Relaxed structures from a DFT study of these cases:
- an O vacancy with added H near the interface of amorphous HfO2 on amorphous SiO2 (model 2)
- an O vacancy near the interface of amorphous HfO2 on amorphous SiO2 (model 2)

They can include metastable forms and reference structures, such as a clean host or a free molecule. Learned potentials proposed many of the starting structures, and made any amorphous part.

A periodic cell (HHf40O149Si35, charge -1), relaxed in HSE06:
225
Lattice="11 0 0 0 11 0 0 0 24.807" pbc="T T T"
O 3.092 1.67 0.018
Hf 7.711 1.775 0.351
O 7.237 8.015 0.493
O 4.944 9.367 0.459
O 2.419 9.89 0.465
Hf 1.385 0.72 0.693
O 0.738 7.684 0.686
O 8.743 3.315 1.034
Hf 6.58 4.501 1.089
O 5.276 6.155 1.145
Hf 8.586 9.262 1.316
O 4.459 3.854 1.419
Hf 10.532 4.197 1.482
Hf 4.498 1.88 1.627
O 0.289 2.202 1.651
Hf 3.312 5.546 1.654
O 8.154 0.215 1.768
Hf 5.378 8.002 1.848
O 6.474 2.414 1.925
O 3.353 7.737 1.974
O 1.527 4.491 2.167
Hf 1.529 8.686 2.171
O 0.635 10.644 2.24
O 9.865 8.486 2.505
O 2.734 1.231 2.607
O 7.349 5.274 2.651
O 6.818 9.17 2.849
O 5.122 0.378 2.916
O 10.225 5.451 3.017
Hf 7.047 0.261 3.463
Hf 0.663 1.373 3.555
O 1.137 7.215 3.562
O 3.227 5.605 3.708
O 5.387 7.171 3.921
Hf 10.107 7.27 4.047
Hf 1.229 5.128 4.062
O 2.299 9.618 4.134
Hf 3.612 0.188 4.336
O 0 3.17 4.371
Hf 7.169 5.481 4.55
O 7.523 1.727 4.71
O 10.194 0.735 4.782
O 8.227 7.249 4.78
O 7.925 10.057 4.933
O 5.49 4.399 4.988
Hf 6.478 8.531 5.022
O 1.964 1.319 5.071
O 4.422 1.878 5.117
O 10.733 8.863 5.228
O 5.066 10.014 5.176
O 8.098 4.017 5.39
Hf 4.244 5.974 5.442
O 10.979 5.965 5.521
Hf 9.428 2.55 5.669
O 2.359 4.513 5.715
Hf 1.666 8.915 5.931
Hf 6.157 2.662 5.981
O 6.272 6.624 6.135
O 3.046 7.46 6.19
Hf 9.51 10.316 6.154
Hf 2.877 2.715 6.294
O 2.879 10.393 6.747
O 6.054 0.895 7.049
O 6.351 8.877 7.037
O 8.92 1.036 7.101
O 10.024 3.743 7.207
O 4.54 3.149 7.265
Hf 0.12 5.458 7.441
O 0.367 10.044 7.41
O 8.971 8.871 7.53
Hf 4.909 10.233 7.519
O 4.36 5.675 7.628
O 7.147 3.254 7.75
O 1 7.475 7.728
Hf 7.495 7.328 7.789
O 1.891 2.166 7.885
O 9.394 6.369 8.039
O 1.824 4.995 8.394
Hf 2.934 6.801 8.358
Hf 1.78 0.112 8.56
Hf 7.314 1.241 8.718
O 3.919 8.633 8.719
Hf 5.295 4.155 8.841
O 6.965 5.543 8.786
Hf 10.524 8.514 8.783
Hf 8.701 4.293 8.915
O 3.678 0.477 9.049
O 6.114 10.551 9.103
O 0.472 1.267 9.549
O 10.683 4.513 9.54
O 7.24 8.079 9.549
O 5.851 2.338 9.681
O 8.82 2.443 9.665
Hf 1.389 3.213 9.761
O 1.649 9.496 9.948
O 3.511 3.459 10.038
O 10.181 9.889 10.216
O 8.053 0.156 10.34
O 2.946 6.801 10.399
O 10.727 7.35 10.435
O 5.176 5.347 10.506
O 8.614 5.405 10.715
Hf 9.895 0.95 10.785
Hf 4.406 1.409 10.779
Hf 3.509 8.766 10.756
Hf 6.591 9.655 10.834
Hf 6.81 6.498 10.953
H 10.953 2.685 11.248
O 5.326 8.011 11.203
O 4.61 10.393 11.249
O 1.476 4.602 11.294
Hf 10.561 5.407 11.45
O 2.514 1.718 11.609
Hf 3.446 5.074 11.612
Hf 0.241 8.946 11.741
O 7.84 8.146 11.905
O 5.952 1.349 12.098
O 0.381 0.252 12.179
O 8.719 1.642 12.531
O 2.171 8.98 12.588
Si 1.575 1.16 12.818
O 4.668 4.005 12.831
O 6.518 5.909 12.821
O 0.308 7.011 12.773
O 7.382 10.346 12.829
Si 7.222 1.028 12.976
Si 8.948 3.367 12.955
O 9.842 9.327 13.09
O 7.316 3.477 13.161
Si 8.298 8.986 13.187
O 2.786 6.086 13.251
Si 6.073 4.503 13.444
O 2.473 0.226 13.811
O 1.079 2.33 13.817
O 0.467 4.858 13.767
Si 1.318 6.258 13.832
Si 2.374 9.651 14.081
O 9.655 3.136 14.457
O 6.967 1.165 14.559
Si 0.226 3.464 14.565
O 7.894 8.307 14.581
O 3.726 9.05 14.689
O 6.03 4.587 15.07
O 1.151 9.362 15.131
O 1.287 6.836 15.357
O 8.309 5.889 15.659
O 5.936 9.992 15.713
Si 6.137 0.58 15.787
Si 8.478 7.504 15.852
O 4.649 1.222 15.952
O 10.006 7.946 16.007
Si 4.654 9.053 15.993
O 0.709 3.778 16.068
Si 0.6 8.133 16.06
Si 7.141 4.869 16.191
O 5.171 7.568 16.301
O 7.722 3.497 16.816
O 6.966 0.979 17.117
O 2.681 2.492 17.069
O 7.617 7.885 17.182
Si 4.136 1.896 17.339
O 3.831 9.557 17.286
O 6.408 5.579 17.446
Si 1.369 3.328 17.453
Si 6.188 7.158 17.493
O 0.919 8.339 17.643
Si 6.888 2.473 17.741
O 5.314 2.911 17.798
O 0.201 2.534 18.269
O 3.981 0.831 18.546
O 1.882 4.501 18.468
Si 3.625 10.28 18.714
O 5.55 7.525 18.894
Si 0.844 9.094 19.089
O 7.504 2.38 19.204
O 2.109 10.078 19.174
O 10.565 10.073 19.272
O 9.623 4.306 19.552
Si 10.607 3.008 19.703
O 4.562 9.694 19.882
Si 2.054 4.403 20.089
O 8.175 10.92 20.119
Si 5.209 8.278 20.259
Si 8.166 1.507 20.37
O 9.751 1.871 20.437
O 0.832 8.096 20.366
O 3.504 3.858 20.537
O 7.852 6.213 20.497
O 9.045 8.472 20.496
Si 9.476 10.01 20.468
O 0.895 3.388 20.615
Si 9.065 5.178 20.803
O 1.846 5.827 20.765
O 6.556 8.517 21.088
O 4.251 7.346 21.151
Si 7.904 7.659 21.249
O 10.29 6.081 21.277
Si 0.712 6.812 21.346
O 5.94 4.108 21.621
O 7.355 1.899 21.702
Si 4.362 3.951 21.904
O 10.022 10.387 21.936
O 8.544 4.196 21.978
Si 7.194 3.385 22.346
O 4.187 2.483 22.632
O 3.922 5.295 22.717
Si 4.292 6.9 22.711
O 8.22 7.511 22.831
O 0.925 7.082 22.913
O 3.869 10.743 23.221
O 5.771 7.003 23.312
O 3.46 8.083 23.48
Si 9.943 10.828 23.487
Si 4.21 1.261 23.681
O 8.788 0.911 23.782
O 0.358 0.487 23.887
O 6.893 3.217 23.923
Si 7.221 7.001 24.001
Si 3.677 9.477 24.294
Si 0.953 6.483 24.439
O 9.59 9.61 24.502
O 7.604 5.586 24.577
O 5.495 1.203 24.695
O 10.859 5.303 24.716
O 2.398 5.841 24.76

A periodic cell (HHf40O150Si35, net moment 1 μB), relaxed in r2SCAN:
226
Lattice="11 0 0 0 11 0 0 0 24.807" pbc="T T T"
Hf 7.716 1.772 0.308
O 4.966 9.38 0.429
O 2.432 9.894 0.444
O 7.249 8.028 0.481
Hf 1.403 0.728 0.665
O 0.737 7.683 0.688
O 8.716 3.337 1.033
Hf 6.635 4.508 1.081
O 5.317 6.164 1.133
Hf 8.609 9.274 1.292
O 4.529 3.842 1.42
Hf 10.528 4.205 1.466
Hf 4.513 1.863 1.609
O 0.285 2.213 1.619
Hf 3.359 5.546 1.616
O 8.226 0.231 1.715
Hf 5.403 8.029 1.824
O 3.371 7.751 1.943
O 6.515 2.29 1.989
O 1.547 4.493 2.141
Hf 1.548 8.698 2.149
O 0.649 10.658 2.221
O 9.89 8.524 2.5
O 2.741 1.251 2.571
O 7.378 5.281 2.661
O 6.831 9.223 2.826
O 5.108 0.317 2.881
O 10.236 5.487 2.986
Hf 7.061 0.369 3.357
Hf 0.662 1.392 3.52
O 1.149 7.242 3.564
O 3.255 5.658 3.657
O 5.408 7.207 3.899
Hf 1.255 5.164 4.011
Hf 10.11 7.303 4.027
O 2.289 9.636 4.141
Hf 3.61 0.194 4.292
O 0.012 3.202 4.354
Hf 7.179 5.532 4.552
O 7.548 1.786 4.684
O 10.194 0.764 4.753
O 8.24 7.303 4.81
O 7.889 10.146 4.904
O 1.977 1.322 5.03
O 5.501 4.431 4.993
Hf 6.462 8.607 4.997
O 4.456 1.893 5.057
O 4.981 10.006 5.224
O 10.722 8.888 5.256
O 8.119 4.078 5.401
Hf 4.245 6.011 5.402
O 10.975 5.978 5.486
Hf 9.442 2.596 5.645
O 2.422 4.534 5.638
Hf 1.661 8.967 5.949
Hf 6.176 2.68 5.955
O 6.253 6.671 6.127
Hf 9.477 10.365 6.115
Hf 2.904 2.73 6.212
O 3.054 7.499 6.188
O 2.825 10.415 6.831
O 6.05 0.912 7.035
O 6.346 8.932 7.025
O 8.923 1.085 7.086
O 10.021 3.8 7.208
O 4.534 3.145 7.253
Hf 0.08 5.56 7.389
O 8.92 8.948 7.526
O 0.333 10.122 7.455
Hf 4.874 10.262 7.508
O 4.386 5.699 7.625
O 7.156 3.266 7.743
Hf 7.478 7.361 7.737
O 1.002 7.543 7.726
O 1.835 2.172 7.772
O 9.4 6.478 8.036
O 1.846 5.03 8.237
Hf 2.982 6.865 8.324
Hf 1.722 0.196 8.639
Hf 7.308 1.243 8.705
Hf 10.491 8.574 8.735
Hf 5.337 4.162 8.803
O 7.019 5.546 8.784
O 3.95 8.643 8.759
Hf 8.728 4.287 8.919
O 3.64 0.542 9.039
O 6.089 10.59 9.106
Hf 1.512 3.407 9.487
O 10.722 4.601 9.481
O 7.158 8.075 9.504
O 8.84 2.423 9.64
O 5.887 2.361 9.704
O 0.543 1.542 9.755
O 3.524 3.482 9.956
O 1.702 9.579 10.017
O 10.245 10.016 10.167
O 8.049 0.144 10.372
O 2.929 6.763 10.378
O 10.751 7.422 10.401
O 5.187 5.346 10.476
Hf 9.855 0.989 10.829
Hf 4.427 1.379 10.78
O 8.659 5.382 10.768
Hf 3.506 8.724 10.813
Hf 6.569 9.612 10.79
Hf 6.835 6.474 10.925
O 1.491 4.504 11.241
O 4.606 10.363 11.214
O 5.334 7.979 11.26
Hf 10.631 5.431 11.389
Hf 3.475 5.023 11.594
Hf 0.262 8.996 11.713
O 2.691 1.681 11.762
O 7.935 8.086 11.803
O 9.999 3.373 11.927
O 5.95 1.287 12.134
O 0.388 0.391 12.214
O 2.164 9.004 12.612
O 8.648 1.354 12.692
O 0.344 7.055 12.729
O 4.753 3.952 12.752
O 6.528 5.915 12.805
Si 1.648 1.19 12.894
O 7.238 10.149 12.872
O 7.463 3.545 13.034
O 9.816 9.386 13.028
Si 7.114 0.785 13.051
Si 8.942 2.963 13.062
Si 8.311 8.875 13.141
O 2.763 5.999 13.227
Si 6.146 4.474 13.387
O 0.342 4.916 13.728
O 1.164 2.423 13.831
Si 1.304 6.263 13.811
O 2.43 0.216 13.938
Si 2.349 9.633 14.133
O 9.677 3.079 14.505
O 7.937 8.145 14.511
O 6.91 1.087 14.608
Si 0.245 3.51 14.557
O 3.704 8.994 14.698
O 6.098 4.464 15.01
O 1.113 9.329 15.156
O 1.317 6.812 15.343
O 8.351 5.771 15.653
O 5.931 9.902 15.737
Si 8.495 7.392 15.828
Si 6.088 0.493 15.853
O 4.599 1.134 15.972
O 0.721 3.87 16.049
O 10.012 7.86 15.999
Si 4.629 8.977 16.008
Si 0.598 8.081 16.077
Si 7.163 4.77 16.177
O 5.133 7.483 16.299
O 7.719 3.394 16.815
O 2.643 2.477 17.041
O 7.607 7.799 17.128
O 6.913 0.904 17.178
Si 4.088 1.863 17.337
O 3.806 9.508 17.29
Si 1.358 3.358 17.435
O 6.399 5.497 17.405
Si 6.18 7.079 17.472
O 0.911 8.284 17.657
Si 6.845 2.42 17.764
O 5.276 2.883 17.768
O 0.169 2.568 18.226
O 1.893 4.515 18.453
O 3.944 0.808 18.553
Si 3.603 10.25 18.713
O 5.579 7.477 18.883
Si 0.822 9.078 19.087
O 7.438 2.373 19.239
O 2.083 10.065 19.164
O 10.54 10.064 19.236
O 9.588 4.31 19.53
Si 10.582 3.016 19.674
O 4.549 9.652 19.867
Si 2.049 4.409 20.078
O 8.151 10.912 20.121
Si 5.212 8.242 20.241
Si 8.145 1.499 20.383
O 9.732 1.871 20.408
O 0.814 8.103 20.379
Si 9.461 10.003 20.443
O 3.499 3.854 20.521
O 7.835 6.206 20.496
O 9.036 8.461 20.468
O 0.873 3.399 20.585
Si 9.054 5.177 20.798
O 1.847 5.83 20.768
O 4.261 7.301 21.134
O 6.547 8.514 21.084
Si 7.898 7.658 21.238
O 10.286 6.072 21.274
Si 0.705 6.811 21.346
H 1.844 0.847 21.385
O 5.947 4.119 21.595
O 7.354 1.893 21.732
Si 4.368 3.947 21.883
O 10.026 10.383 21.907
O 8.549 4.195 21.984
Si 7.19 3.396 22.342
O 4.218 2.473 22.603
O 3.921 5.275 22.723
Si 4.302 6.878 22.701
O 8.236 7.523 22.82
O 0.922 7.094 22.913
O 3.891 10.736 23.194
O 5.786 6.974 23.304
O 3.473 8.072 23.466
Si 9.969 10.825 23.458
Si 4.236 1.255 23.652
O 8.829 0.929 23.767
O 0.391 0.48 23.852
O 6.88 3.245 23.926
Si 7.24 7.008 23.99
Si 3.691 9.474 24.267
Si 0.958 6.488 24.431
O 9.614 9.605 24.475
O 7.65 5.603 24.589
O 5.527 1.201 24.674
O 10.865 5.3 24.701
O 2.411 5.851 24.749
O 3.118 1.67 24.801

A periodic cell (HHf40O150Si35, net moment 1 μB), relaxed in r2SCAN:
226
Lattice="11 0 0 0 11 0 0 0 24.807" pbc="T T T"
O 3.111 1.708 0.038
Hf 7.691 1.792 0.334
O 4.947 9.42 0.432
O 7.246 8.095 0.454
O 2.408 9.913 0.453
Hf 1.399 0.752 0.699
O 0.732 7.672 0.736
O 8.69 3.371 1.04
Hf 6.651 4.579 1.048
O 5.318 6.207 1.111
Hf 8.62 9.298 1.309
O 4.566 3.87 1.447
Hf 10.523 4.203 1.491
Hf 4.509 1.886 1.649
Hf 3.374 5.562 1.638
O 8.232 0.25 1.728
O 0.264 2.222 1.653
Hf 5.399 8.067 1.819
O 6.517 2.243 2.047
O 3.372 7.775 1.96
O 1.553 4.5 2.156
Hf 1.545 8.71 2.178
O 0.644 10.668 2.247
O 9.884 8.528 2.523
O 2.73 1.273 2.595
O 7.389 5.318 2.65
O 6.831 9.239 2.827
O 5.08 0.294 2.883
O 10.239 5.489 3.001
Hf 7.04 0.386 3.353
Hf 0.65 1.396 3.549
O 1.144 7.253 3.594
O 3.253 5.677 3.669
O 5.414 7.212 3.894
Hf 1.255 5.173 4.022
Hf 10.1 7.303 4.044
O 2.277 9.633 4.155
Hf 3.6 0.186 4.306
O 0.003 3.204 4.377
Hf 7.167 5.535 4.545
O 7.54 1.781 4.703
O 10.181 0.765 4.77
O 8.232 7.302 4.829
O 7.877 10.149 4.911
O 5.494 4.427 4.989
Hf 6.456 8.611 5.002
O 1.967 1.307 5.053
O 4.446 1.894 5.052
O 4.967 10.002 5.236
O 10.707 8.886 5.271
O 8.108 4.081 5.395
Hf 4.245 6.011 5.414
O 10.967 5.973 5.497
O 2.424 4.53 5.637
Hf 9.424 2.594 5.655
Hf 6.163 2.676 5.956
Hf 1.645 8.956 5.961
O 6.24 6.667 6.129
Hf 9.458 10.364 6.124
Hf 2.893 2.726 6.215
O 3.046 7.493 6.196
O 2.813 10.4 6.846
O 6.031 0.905 7.044
O 6.33 8.924 7.032
O 8.907 1.081 7.1
O 9.998 3.799 7.214
O 4.522 3.134 7.256
Hf 0.063 5.557 7.397
O 8.899 8.948 7.534
O 0.32 10.111 7.465
Hf 4.861 10.252 7.519
O 4.377 5.686 7.628
O 7.141 3.257 7.745
Hf 7.463 7.356 7.744
O 0.991 7.534 7.731
O 1.823 2.156 7.771
O 9.389 6.484 8.043
O 1.833 5.016 8.23
Hf 2.971 6.853 8.325
Hf 1.711 0.179 8.648
Hf 7.294 1.227 8.713
Hf 10.471 8.561 8.735
Hf 5.332 4.144 8.802
O 7.01 5.537 8.784
O 3.94 8.627 8.766
Hf 8.712 4.271 8.921
O 3.626 0.531 9.054
O 6.076 10.576 9.118
Hf 1.495 3.391 9.475
O 10.706 4.587 9.475
O 7.146 8.066 9.514
O 8.824 2.409 9.641
O 5.876 2.349 9.714
O 0.535 1.528 9.761
O 3.508 3.452 9.953
O 1.695 9.562 10.026
O 10.235 10 10.171
O 8.041 0.129 10.38
O 2.921 6.738 10.373
O 10.733 7.403 10.396
O 5.181 5.327 10.47
Hf 9.845 0.98 10.836
Hf 4.412 1.363 10.795
O 8.644 5.359 10.776
Hf 3.496 8.699 10.82
Hf 6.556 9.603 10.806
Hf 6.824 6.461 10.931
O 1.478 4.48 11.228
O 4.588 10.343 11.221
O 5.326 7.963 11.268
Hf 10.618 5.404 11.381
Hf 3.473 4.982 11.571
Hf 0.251 8.972 11.706
O 2.689 1.657 11.808
O 7.923 8.069 11.813
O 9.989 3.323 11.912
O 5.948 1.245 12.134
O 0.373 0.374 12.218
O 2.15 8.971 12.613
O 8.637 1.326 12.706
O 4.748 3.906 12.731
O 0.348 7.013 12.703
O 6.5 5.893 12.808
Si 1.628 1.161 12.921
O 7.237 10.127 12.903
Si 8.924 2.939 13.05
O 7.45 3.526 13.002
O 9.818 9.349 13.038
Si 7.105 0.762 13.07
O 2.777 5.955 13.196
Si 8.309 8.849 13.154
Si 6.131 4.443 13.375
O 0.336 4.863 13.687
Si 1.311 6.2 13.76
O 1.135 2.38 13.877
O 2.386 0.171 13.968
Si 2.338 9.584 14.137
O 9.64 3.074 14.499
O 7.944 8.107 14.521
O 6.883 1.109 14.618
Si 0.21 3.488 14.563
O 3.719 8.968 14.668
O 6.084 4.414 15
O 1.132 9.233 15.181
O 1.338 6.706 15.292
O 8.328 5.724 15.655
O 5.934 9.914 15.7
Si 8.502 7.342 15.831
Si 6.057 0.505 15.856
O 4.559 1.132 15.979
O 10.031 7.771 15.987
Si 0.622 7.949 16.049
Si 4.646 8.976 15.973
O 0.638 3.882 16.064
Si 7.13 4.737 16.18
O 5.145 7.488 16.285
O 7.668 3.37 16.852
O 2.591 2.533 17.001
O 7.619 7.764 17.129
O 6.853 0.893 17.207
O 3.829 9.54 17.246
Si 4.014 1.878 17.322
Si 1.292 3.373 17.443
O 6.357 5.483 17.392
Si 6.179 7.071 17.464
O 0.98 7.995 17.617
Si 6.784 2.406 17.802
O 5.212 2.865 17.796
O 0.117 2.571 18.249
O 3.761 0.834 18.537
O 1.833 4.515 18.484
Si 3.59 10.252 18.678
O 5.573 7.488 18.869
Si 1.677 8.259 19.061
O 2.076 9.866 19.121
O 7.358 2.367 19.283
O 10.46 10.485 19.265
H 0.413 10.581 19.379
O 9.59 4.355 19.554
Si 10.533 3.023 19.703
O 4.601 9.72 19.81
Si 2.009 4.373 20.105
Si 5.232 8.293 20.209
O 8.086 10.936 20.267
O 0.77 8.028 20.399
O 9.093 8.55 20.425
Si 8.067 1.526 20.455
O 9.642 1.945 20.482
O 3.475 3.853 20.535
O 7.862 6.279 20.471
Si 9.484 10.109 20.482
O 0.85 3.344 20.604
Si 9.025 5.206 20.819
O 1.799 5.771 20.84
O 6.574 8.564 21.034
O 4.253 7.396 21.124
Si 7.947 7.744 21.191
O 10.248 6.056 21.387
Si 0.673 6.767 21.427
O 5.907 4.181 21.622
O 7.267 1.938 21.794
Si 4.331 3.999 21.902
O 8.488 4.232 21.991
O 10.058 10.405 21.963
Si 7.135 3.448 22.378
O 4.184 2.537 22.649
O 3.892 5.352 22.703
Si 4.3 6.947 22.686
O 8.243 7.614 22.787
O 0.923 7.106 22.969
O 3.864 10.793 23.212
O 5.788 7.04 23.275
O 3.459 8.119 23.465
Si 9.978 10.87 23.499
Si 4.218 1.306 23.684
O 8.803 0.945 23.795
O 0.384 0.567 23.882
O 6.846 3.304 23.969
Si 7.247 7.089 23.952
Si 3.671 9.517 24.275
Si 0.961 6.483 24.479
O 9.663 9.647 24.524
O 7.653 5.681 24.556
O 5.516 1.243 24.695
O 10.871 5.29 24.724
O 2.42 5.855 24.776

A periodic cell (HHf40O150Si35, net moment 1 μB), relaxed in r2SCAN:
226
Lattice="11 0 0 0 11 0 0 0 24.807" pbc="T T T"
Hf 7.702 1.766 0.426
O 4.975 9.335 0.416
O 2.435 9.904 0.446
O 7.281 8.014 0.484
Hf 1.388 0.738 0.676
O 0.715 7.723 0.696
O 8.761 3.309 1.025
Hf 6.536 4.535 0.99
O 5.261 6.205 1.063
O 4.402 3.916 1.27
Hf 8.573 9.29 1.38
Hf 4.474 1.943 1.545
Hf 10.52 4.214 1.462
O 0.283 2.215 1.627
Hf 3.299 5.592 1.6
O 8.073 0.23 1.839
O 6.411 2.544 1.863
Hf 5.402 8.011 1.853
O 3.365 7.777 1.963
O 1.532 4.507 2.122
Hf 1.537 8.711 2.176
O 0.673 10.671 2.252
O 7.337 5.292 2.547
O 9.937 8.575 2.531
O 2.73 1.305 2.551
O 5.098 0.38 2.729
O 6.888 9.106 2.836
O 10.234 5.468 2.995
Hf 0.669 1.402 3.539
O 1.165 7.22 3.539
Hf 6.924 0.141 3.579
O 3.249 5.633 3.651
O 5.419 7.108 3.92
Hf 1.262 5.138 4.019
Hf 10.128 7.292 4.02
O 2.362 9.607 4.149
Hf 3.666 0.196 4.202
O 0.028 3.2 4.38
Hf 7.151 5.46 4.449
O 8.252 7.165 4.64
O 7.522 1.666 4.705
O 10.219 0.76 4.789
O 5.467 4.353 4.942
O 5.272 10.163 4.944
O 2.007 1.28 5.018
O 7.978 9.995 4.971
O 4.475 1.854 5.057
Hf 6.547 8.455 5.093
O 8.062 3.976 5.33
O 10.748 8.852 5.306
Hf 4.267 5.962 5.395
O 0.013 5.981 5.489
O 2.439 4.486 5.633
Hf 9.439 2.571 5.655
Hf 6.195 2.673 5.938
Hf 1.704 8.952 5.953
O 6.307 6.534 6.114
Hf 2.923 2.686 6.207
O 3.064 7.467 6.194
Hf 9.52 10.348 6.159
O 2.878 10.391 6.825
O 6.076 0.904 7.059
O 8.942 1.095 7.11
O 6.05 8.827 7.078
O 9.98 3.843 7.193
O 4.55 3.127 7.253
Hf 0.082 5.584 7.393
O 0.362 10.105 7.489
O 4.399 5.693 7.642
O 8.869 9.051 7.634
Hf 4.862 10.324 7.569
O 7.167 3.261 7.748
Hf 7.456 7.398 7.693
O 1.834 2.156 7.775
O 1.019 7.546 7.753
O 9.434 6.561 8.04
O 1.85 5.032 8.234
Hf 2.996 6.866 8.332
Hf 1.713 0.191 8.676
Hf 7.322 1.249 8.72
Hf 10.467 8.555 8.737
Hf 5.355 4.164 8.795
O 7.034 5.541 8.805
O 3.89 8.658 8.825
Hf 8.725 4.285 8.913
O 3.628 0.554 9.072
O 6.074 10.621 9.155
Hf 1.524 3.414 9.474
O 10.724 4.605 9.474
O 7.121 8.092 9.522
O 5.897 2.366 9.725
O 8.851 2.43 9.661
O 0.553 1.543 9.775
O 3.524 3.483 9.965
O 1.707 9.621 10.105
O 10.247 10.016 10.188
O 8.051 0.152 10.405
O 2.923 6.75 10.403
O 10.757 7.421 10.418
O 5.19 5.345 10.479
Hf 9.861 0.99 10.843
Hf 4.441 1.377 10.8
O 8.668 5.381 10.775
Hf 3.512 8.711 10.843
Hf 6.573 9.601 10.805
Hf 6.844 6.481 10.895
O 1.487 4.495 11.248
O 4.603 10.364 11.249
O 5.339 7.977 11.313
Hf 10.629 5.434 11.371
Hf 3.477 5.018 11.586
Hf 0.264 8.992 11.707
O 2.715 1.696 11.804
O 7.965 8.081 11.814
O 10.009 3.382 11.959
O 0.387 0.426 12.248
O 5.954 1.294 12.175
O 8.66 1.354 12.722
O 0.34 7.043 12.744
O 2.142 8.99 12.658
O 4.764 3.96 12.76
O 6.56 5.918 12.8
Si 1.657 1.209 12.915
O 7.252 10.142 12.9
Si 7.13 0.778 13.063
Si 8.954 2.963 13.086
O 7.473 3.538 13.082
Si 8.336 8.875 13.145
O 9.84 9.389 13.064
O 2.773 5.991 13.246
Si 6.158 4.489 13.378
O 0.355 4.914 13.784
Si 1.311 6.257 13.809
O 1.194 2.429 13.887
O 2.43 0.227 13.969
Si 2.33 9.648 14.143
O 9.689 3.069 14.536
O 7.961 8.161 14.535
O 6.921 1.058 14.634
Si 0.252 3.507 14.588
O 3.686 9.002 14.717
O 6.094 4.492 15.012
O 1.112 9.361 15.208
O 1.317 6.829 15.349
O 8.366 5.779 15.678
Si 8.492 7.399 15.847
O 5.913 9.891 15.813
Si 6.101 0.483 15.874
O 4.607 1.128 16.011
Si 4.619 8.948 16.001
O 0.71 3.855 16.101
O 10.007 7.873 16.088
Si 0.592 8.086 16.065
Si 7.169 4.772 16.166
O 5.113 7.457 16.294
O 7.725 3.389 16.795
O 2.666 2.491 17.107
O 7.582 7.798 17.141
O 6.916 0.898 17.208
O 3.756 9.461 17.304
Si 4.117 1.887 17.355
O 6.405 5.48 17.413
Si 1.367 3.369 17.473
Si 6.165 7.056 17.468
O 0.944 8.303 17.67
Si 6.88 2.425 17.77
O 5.304 2.879 17.816
O 0.23 2.517 18.288
O 1.876 4.533 18.497
O 3.945 0.802 18.58
Si 3.688 10.241 18.684
O 5.509 7.468 18.854
Si 0.722 9.007 19.09
O 2.015 10.194 19.119
O 7.502 2.398 19.23
O 10.563 10.1 19.305
H 1.656 0.049 19.41
O 9.628 4.302 19.537
Si 10.609 3.011 19.716
O 4.423 9.57 19.911
Si 2.066 4.413 20.122
O 8.146 10.93 20.105
Si 5.183 8.171 20.251
Si 8.164 1.516 20.396
O 9.764 1.852 20.432
O 0.882 8.104 20.385
O 9.035 8.467 20.427
O 3.527 3.878 20.532
O 7.839 6.202 20.474
Si 9.423 10.016 20.498
O 0.906 3.377 20.628
Si 9.055 5.172 20.794
O 1.846 5.825 20.826
O 6.545 8.512 21.008
O 4.252 7.234 21.146
O 10.28 6.104 21.227
Si 7.897 7.656 21.216
Si 0.703 6.807 21.385
O 5.974 4.109 21.605
O 7.362 1.893 21.726
Si 4.399 3.931 21.907
O 8.572 4.18 21.969
O 9.975 10.375 21.955
Si 7.211 3.386 22.373
O 4.221 2.433 22.557
Si 4.305 6.863 22.741
O 3.962 5.249 22.768
O 8.24 7.565 22.788
O 0.861 7.154 22.927
O 3.879 10.709 23.174
O 5.804 7.047 23.263
O 3.453 8.066 23.451
Si 9.913 10.848 23.523
Si 4.221 1.229 23.639
O 8.771 0.947 23.794
O 0.354 0.488 23.863
O 6.883 3.216 23.934
Si 7.253 7.035 23.977
Si 3.689 9.461 24.28
O 7.62 5.586 24.476
Si 0.91 6.526 24.45
O 9.566 9.637 24.537
O 5.492 1.189 24.662
O 3.074 1.673 24.741
O 10.817 5.341 24.694
O 2.367 5.888 24.71
